DFT results

DFT (r2SCAN) gives Sc₄SiTe₃ in No. 13 a crystallographic density D_x of 5.02 g/cm³, an E_hull (compound itself excluded from the hull) of 5 meV atom⁻¹, an E_coh of 4.69 eV atom⁻¹ and a density of states at the Fermi level of 0.46 per eV per atom.

DFT (r2SCAN) gives SnGaNi₄Mn₂ in No. 123 a crystallographic density D_x of 8.64 g/cm³, an E_hull (compound itself excluded from the hull) of 15 meV atom⁻¹, an E_coh of 4.20 eV atom⁻¹ and a density of states at the Fermi level of 0.48 per eV per atom.

rev-vdW-DF2 gives As2S9 in I213 a crystallographic density D_x of 0.74 g/cm³ and an E_hull (compound itself excluded from the hull) of 165 meV atom⁻¹.

DFT (r2SCAN) gives Ti₃Pr₂O₉ in No. 5 a crystallographic density D_x of 5.46 g/cm³ and an E_hull (compound itself excluded from the hull) of 37 meV atom⁻¹.

r2SCAN+rVV10 gives TiGe₂F₈ in No. 7 a crystallographic density D_x of 3.76 g/cm³, an E_hull (compound itself excluded from the hull) of -7 meV atom⁻¹ and an E_coh of 4.71 eV atom⁻¹.

r2SCAN+rVV10 gives CdIn2SnN4 in I-4 a crystallographic density D_x of 6.94 g/cm³, an E_hull (compound itself excluded from the hull) of 59 meV atom⁻¹ and an E_coh of 3.67 eV atom⁻¹.

DFT (r2SCAN) predicts that AlPdRuSi in No. 123 has a crystallographic density D_x of 7.26 g/cm³, an E_hull (compound itself excluded from the hull) of 156 meV atom⁻¹, an E_coh of 5.30 eV atom⁻¹ and a density of states at the Fermi level of 0.33 per eV per atom.

DFT (r2SCAN) gives Dy₂O₃ in No. 167 a crystallographic density D_x of 8.55 g/cm³ and an E_hull (compound itself excluded from the hull) of 49 meV atom⁻¹. Experiment gives Dy2O3 (Ia-3) a density of 8.16 g/cm³.